Simulation summary

formula; symmetry; system; functional; remark; result
BaAg2Sn3; P6/mmm; -; SevenNet-l3i5 (machine-learned potential); -; "C44 5.44 GPa; ν_H 0.423; polycrystalline longitudinal sound velocity 2.901 km/s; speed of sound (shear waves, polycrystal) 1.062 km/s; Debye temperature from elastic wave velocities 118.2 K"
Mg3WN4 (magnesium tungsten nitride); C2/m, monoclinic; (001)-plane biaxial strain: +0.5%; mTASK; -; computed minimum vertical band gap 3.584 eV
elpasolite F6NaNiRb2; -; -; DFT (PBEsol); -; magnetic moment 0.10 μB per atom
AsBrCa3Cl2; P4/mmm, tetragonal; -; r2SCAN meta-GGA; -; "hole conductivity effective mass (directional harmonic mean) 0.435 m₀; Voigt–Reuss–Hill shear modulus 27.29 GPa; Young's modulus (Voigt–Reuss–Hill average) 66.81 GPa; C11 93.71 GPa; C12 11.79 GPa"
Mn5CoSi6 (manganese cobalt silicide); Immm, orthorhombic; -; PBEsol+DMFT; not the ground state; "largest local d moment surviving at long times in the paramagnet 1.184 μB; largest instantaneous d-shell moment m_inst 2.169 μB; quasi-particle mass in units of the bare band mass 2.611"
MgHg2F6; P-31m; -; r2SCAN meta-GGA; -; ΔE_f -2.27 eV atom⁻¹
BaTaAs2 (barium tantalum arsenide); P63/mmc, hexagonal; -; SevenNet-l3i5 (machine-learned potential); -; ΔE_f -0.69 eV atom⁻¹
Na3CrO8 (sodium chromium oxide); I-42m, tetragonal; -; DFT (PBEsol); doubtful; hole conductivity effective mass (directional harmonic mean) 3.198 m₀
Hf3SSe3Te2; P3m1; -; TM; -; density of electronic states g(E) within roughly 0.2 eV on either side of the Fermi level 0.212 states/eV per atom
lanthanum bismuthide (LaBi); P4/mmm, tetragonal; under 6 GPa; WC; -; volume per atom 28.5 Å^3/atom
CrS2Sb; C2/m, monoclinic; -; DFT-LDA; -; magnetic moment 0.00 μB per atom
B2CRh2Y; I4/mmm, tetragonal; under 5 GPa; r2SCAN+SOC; -; volume per atom 12.0 Å^3/atom